First-principles data

[DD-r2SCANH] CaAl2O4 (space group P21/m), Sc substituting for Ca, 1 in 4: calculated widest gap near the Fermi level = 5.032 eV, calculated gap between filled and empty levels = 3.428 eV, net spin moment of the cell = 1 μB, largest spin moment on one atom = 0.784 μB
[HSE06 hybrid DFT] PdIrMg4Ge2 (space group No. 187), Sn on the Ge site (Sn_Ge) (next to 3 Ir), 25% Sn doping: density of states within about 0.4 eV of the Fermi level = 0.164 states/eV per atom
[DFT (PBEsol)] GaRh3 (space group No. 221), (111) facet, 8.8 Å thick layer: work function = 5.01 eV
[optB88-vdW] A15 IrMo3, Pt on the Ir site (Pt_Ir), 1/8 substitution (remark: doubtful: it includes the strain energy of another functional's geometry): substitution energy = -0.10 eV
[Stillinger-Weber (force field)] Hg2ZnSTe2 (space group I-4m2): bulk modulus = 51 GPa
[r2SCAN+rVV10] Ti2NbTe5Se (space group No. 8): formation energy = -0.79 eV/atom
[r2SCAN meta-GGA] Ni3Sn4 (space group R-3m): density of states within about 0.4 eV of the Fermi level = 0.384 states/eV per atom
[r2SCAN+D3(BJ)] VPt3SSe7 (space group Pm): density of states within about 0.4 eV of the Fermi level = 0.278 states/eV per atom, spin polarisation near the Fermi level = 39.97 %, largest spin moment on one atom = 1.640 μB
[DFT-LDA] ScHfPd4Ga2 (space group P-6m2): density of states within about 0.4 eV of the Fermi level = 0.542 states/eV per atom
[HSE06 hybrid DFT] Rh2RuZr3 (space group No. 164), Sc on the Zr site (Sc_Zr) (next to 5 Rh and 3 Ru), 1/18 substitution: density of states within about 0.4 eV of the Fermi level = 0.668 states/eV per atom
[HSE06 hybrid DFT] Ni4PdPt3 (space group No. 99), (110) facet, 9.5 Å thick layer (remark: doubtful: the cells may be in different spin or electronic states, so their differences needn't come from the stated change): net magnetic moment = 0.71 μB/atom
[HSE06 hybrid DFT] In3La9O2 (space group No. 164): density of states within about 0.4 eV of the Fermi level = 0.669 states/eV per atom
[r2SCAN meta-GGA] RuRb2Cl4Br2 (space group No. 139) (remark: doubtful: the run may have ended in a false, metastable or unconverged electronic or spin state): density of states within about 0.2 eV of the Fermi level = 0.476 states/eV per atom, spin polarisation near the Fermi level = -100 %
[r2SCAN meta-GGA] WFe2Al (space group P4/mmm): formation energy = 0.08 eV/atom
[AM05] Pd10ScLaGe4 (space group No. 12) (remark: doubtful: it includes the strain energy of another functional's geometry): energy of mixing from ScPd5Ge2 and LaPd5Ge2 in the Immm structure = 2.979 meV/atom
[PET-MAD-S 1.6 (machine-learned potential)] ordered GaAs0.8Sb0.2 (space group No. 82), Pb on the Ga site (Pb_Ga) (next to 4 As), 1/20 substitution: substitution energy = 1.49 eV
[DFT (PBEsol)] MgPt2Si2 (space group C2/m), neutral Pt-on-Mg antisite, 30-atom cell: density of states within about 0.4 eV of the Fermi level = 0.303 states/eV per atom
[HSE06 hybrid DFT] Zn3SSe2 (space group No. 9): formation energy = -0.89 eV/atom
[DFT (PBEsol)] BiBaK, (11-20)-oriented film, thickness ≈ 12 Å, Au substituted for the outermost K: calculated band gap = 0.00 eV
[SevenNet-l3i5 (machine-learned potential)] Ir2EuSi2 (space group No. 139), (100) facet, 4.1 Å thick layer: surface energy = 1.59 J/m2
[PET-OMat-S (machine-learned potential)] Zn6Ir2Mg (space group No. 166), (11-20) facet, 7.3 Å thick layer: surface energy = 0.95 J/m2
[SevenNet-l3i5 (machine-learned potential)] Ta2NbAl9 (space group I4/mmm), Pb substituting for Al (site 4 of 4), 1 in 36: substitution energy = 1.76 eV
[r2SCAN-L] Au3PdZr2 (space group No. 99), Li on the Pd site (Li_Pd), 1/4 substitution (remark: doubtful: it includes the strain energy of another functional's geometry): substitution energy = 1.19 eV
[HSE06+D3(BJ)] GeSeTe (space group No. 156), 2D sheet, 2 monolayers: density of states within about 0.2 eV of the Fermi level = 0.390 states/eV per atom